Rb2TlInO4 (space group P2/m), +2% biaxial strain parallel to (010) by r2SCAN0 => computed Eg (direct) 3.503 eV